DFT results

hybrid DFT (HSE06) predicts that Al on the Mg site in MgCdTe2 (magnesium cadmium telluride) in P3m1, #156 has an ε(1+/0) − Ev of 2.19 eV and an Ec − ε(1+/0) of 0.03 eV.
r²SCAN+rVV10 with HSE06 band edges gives S on N's site in C2H9BKN in P21/c an ε(1+/0) − Ev of 2.56 eV, an Ec − ε(1+/0) of 2.46 eV, an ε(0/1−) − Ev of 3.10 eV and an Ec − ε(0/1−) of 1.92 eV.
PBE0 predicts that a missing Ga atom in InGaZnO4 (indium gallium zinc oxide) in P2/m, #10 (atomically ordered alloy) (remark: the host may rearrange around v_Ga(0); v_Ga can rearrange into a lower defect) has an ε(0/3−) − Ev of 2.03 eV.
hybrid DFT (HSE06) predicts that a missing As atom in Ga4AsP3 in P-43m, #215 (remark: further charges may be stable) has an ε(3+/1+) − Ev of 0.16 eV, an Ec − ε(3+/1+) of 1.79 eV, an ε(1+/1−) − Ev of 0.95 eV and an Ec − ε(1+/1−) of 0.99 eV.
hybrid DFT (HSE06) gives a Zn self-interstitial in MgZn2S3 (magnesium zinc sulfide) in Imm2, #44 (remark: further charges may be stable) an ε(2+/0) − Ev of 2.95 eV and an Ec − ε(2+/0) of 0.74 eV.
hybrid DFT (HSE06) predicts that a missing Cd atom in CdSnF6 (cadmium tin fluoride) in R-3, #148 has an ε(0/1−) − Ev of 1.68 eV, an Ec − ε(0/1−) of 4.58 eV, an ε(1−/2−) − Ev of 1.84 eV and an Ec − ε(1−/2−) of 4.41 eV.
hybrid DFT (HSE06) gives a F antisite on the N site in YCN2F in P21/m, #11 (remark: further charges may be stable) an ε(2+/0) − Ev of 0.98 eV and an Ec − ε(2+/0) of 3.58 eV.
hybrid DFT (HSE06) predicts that Si on Sb's site in PbSb2O6-type CaSb2O6 in P-31m has an ε(0/1−) − Ev of 1.51 eV and an Ec − ε(0/1−) of 3.27 eV.
r²SCAN with HSE06 band edges predicts that H in an interstitial position in 4H-AlN has an ε(1+/1−) − Ev of 3.07 eV and an Ec − ε(1+/1−) of 2.24 eV.
hybrid DFT (HSE06) gives a missing Mg atom in MgHg2S3 (magnesium mercury sulfide) in Cmc21, #36 (remark: further charges may be stable) an ε(4+/2+) − Ev of 0.60 eV, an Ec − ε(4+/2+) of 1.15 eV, an ε(2+/0) − Ev of 0.94 eV, an Ec − ε(2+/0) of 0.81 eV, an ε(0/2−) − Ev of 1.15 eV and an Ec − ε(0/2−) of 0.60 eV.
hybrid DFT (HSE06) predicts that Na vacancy in RbNaZn2P2 in P-3m1 has an ε(0/1−) − Ev of 0.04 eV and an Ec − ε(0/1−) of 1.57 eV.
hybrid DFT (HSE06) predicts that a missing Te atom in Ga3Cu3Te4Se2 in C2, #5 (4c lattice site at (0.17, 0.26, 0.17) in reduced coordinates) (remark: further charges may be stable) has an ε(0/2−) − Ev of 0.97 eV and an Ec − ε(0/2−) of 0.34 eV.
hybrid DFT (HSE06) predicts that Al on N's site in Li3AlN2 in Ia-3 (site 24d at 0.22 0 0.25) (remark: further charges may be stable) has an ε(4+/3+) − Ev of 2.20 eV, an Ec − ε(4+/3+) of 1.95 eV, an ε(3+/0) − Ev of 2.63 eV, an Ec − ε(3+/0) of 1.52 eV, an ε(0/1−) − Ev of 3.32 eV and an Ec − ε(0/1−) of 0.83 eV.
r²SCAN with HSE06 band edges predicts that a Sr antisite on the Ag site in AgSrAsO4 in Cmcm, #63 has an ε(1+/0) − Ev of 3.07 eV and an Ec − ε(1+/0) of 0.06 eV.
DD-RSH-CAM gives O vacancy in ilmenite-type ZnSnO3 in R-3 (remark: further charges may be stable) an ε(2+/1+) − Ev of 3.58 eV, an Ec − ε(2+/1+) of 1.06 eV, an ε(1+/0) − Ev of 3.58 eV and an Ec − ε(1+/0) of 1.05 eV.
hybrid DFT (HSE06) gives a missing Cd atom in CdMg2SeS2 in Cmc21, #36 an ε(2+/0) − Ev of 1.18 eV, an Ec − ε(2+/0) of 2.26 eV, an ε(0/1−) − Ev of 1.49 eV, an Ec − ε(0/1−) of 1.94 eV, an ε(1−/2−) − Ev of 1.63 eV and an Ec − ε(1−/2−) of 1.80 eV.